Computed values

When Sc<sub>5</sub>As<sub>4</sub>S (Immm) is calculated with DFT-r2SCAN, the ρλ product along the least favorable axis is 30.0 ×10⁻¹⁶ Ω m².
We ran DFT-r2SCAN on GaSn (Pmmn) and found that its ρλ product along the least favorable axis is 17.4 ×10⁻¹⁶ Ω m².
We ran DFT-r2SCAN on Mn3ZnC2 (P63/mmc) and found that its ρλ product along the least favorable axis is 22.6 ×10⁻¹⁶ Ω m² and its current spin polarization is 36 %.
When Y<sub>2</sub>Zn<sub>2</sub>Te (R-3m) is calculated with DFT-r2SCAN, the ρλ product along the least favorable axis is 29.1 ×10⁻¹⁶ Ω m².
When Ti<sub>6</sub>TaIn<sub>5</sub> (Cmmm) is calculated with DFT-r2SCAN, the ρλ product along the least favorable axis is 76.0 ×10⁻¹⁶ Ω m².
We ran DFT-r2SCAN on MgScNb2N4 (P2/m) and found that its ρλ product along the least favorable axis is 22.2 ×10⁻¹⁶ Ω m².
When Mg<sub>2</sub>RhBi<sub>2</sub> (I4<sub>1</sub>/amd) is calculated with r2SCAN+rVV10, the ρλ product along the least favorable axis is 24.3 ×10⁻¹⁶ Ω m².
We ran DFT-r2SCAN on CaAu8In3 (R3m) and found that its ρλ product along the least favorable axis is 15.9 ×10⁻¹⁶ Ω m².
We ran DFT-r2SCAN on Ti2CoNi9 (P4/mmm) and found that its ρλ product along the least favorable axis is 33.6 ×10⁻¹⁶ Ω m² and its current spin polarization is 3 %.
We ran DFT-r2SCAN on Co<sub>5</sub>SiB<sub>2</sub> (I4/mcm) and found that its ρλ product along the least favorable axis is 16.8 ×10⁻¹⁶ Ω m² and its current spin polarization is 81 %.
When NbCrB<sub>4</sub> (Immm) is calculated with DFT-r2SCAN, the ρλ product along the least favorable axis is 22.2 ×10⁻¹⁶ Ω m².
We ran DFT-r2SCAN on NiRh<sub>8</sub> (I4/mmm) and found that its ρλ product along the least favorable axis is 6.85 ×10⁻¹⁶ Ω m².
When Sr2Pd6ZnSi (C2/m) is calculated with DFT-r2SCAN, the ρλ product along the least favorable axis is 31.0 ×10⁻¹⁶ Ω m².
We ran DFT-r2SCAN on Mg5Ir6Si (Immm) and found that its ρλ product along the least favorable axis is 11.5 ×10⁻¹⁶ Ω m².
We ran DFT-r2SCAN on BaSr<sub>5</sub>Zn<sub>6</sub> (Cmmm) and found that its ρλ product along the least favorable axis is 18.4 ×10⁻¹⁶ Ω m².
When rhombohedral Eu3 S6 U1 (R-3) is calculated with r2SCAN+rVV10, the ρλ product along the least favorable axis is 197 ×10⁻¹⁶ Ω m² and the current spin polarization is 100 %.
When La3Y2Mg3 (Immm) is calculated with DFT-r2SCAN, the ρλ product along the least favorable axis is 36.3 ×10⁻¹⁶ Ω m² and the current spin polarization is -8 %.
We ran DFT-r2SCAN on Sc<sub>4</sub>Pt<sub>3</sub>Ag (R-3m) and found that its ρλ product along the least favorable axis is 13.2 ×10⁻¹⁶ Ω m².
When Na<sub>4</sub>Pb (I4/m) is calculated with DFT-r2SCAN, the ρλ product along the least favorable axis is 68.7 ×10⁻¹⁶ Ω m².
We ran DFT-r2SCAN on Zr<sub>2</sub>Rh<sub>5</sub>In (Pbam) and found that its ρλ product along the least favorable axis is 25.3 ×10⁻¹⁶ Ω m².
We ran DFT-r2SCAN on TiV<sub>6</sub>Ga (Amm2) and found that its ρλ product along the least favorable axis is 20.0 ×10⁻¹⁶ Ω m².
When Ag<sub>4</sub>AuGa<sub>4</sub> (I4/mmm) is calculated with DFT-r2SCAN, the ρλ product along the least favorable axis is 13.4 ×10⁻¹⁶ Ω m².
We ran DFT-r2SCAN on Ca<sub>2</sub>Zn<sub>3</sub>Ge (Fmmm) and found that its ρλ product along the least favorable axis is 26.7 ×10⁻¹⁶ Ω m².
We ran DFT-r2SCAN on Pd<sub>9</sub>InSb<sub>2</sub> (P4/mmm) and found that its ρλ product along the least favorable axis is 42.2 ×10⁻¹⁶ Ω m².